PBEsol predicts that In<sub>3</sub>LaAs<sub>2</sub> in P-3m1, no. 164 has a reflectance (589 nm) of 64.87 %, a n at 589 nm of 2.198, an extinction coefficient k at 589 nm of 3.847, a n at 193 nm of 0.687 and an extinction coefficient k at 193 nm of 2.227.
WC gives D022 vanadium trialuminide in I4/mmm, no. 139 a reflectance (589 nm) of 55.09 %, a n at 589 nm of 5.196, an extinction coefficient k at 589 nm of 2.809, a n at 193 nm of 0.855 and an extinction coefficient k at 193 nm of 3.138.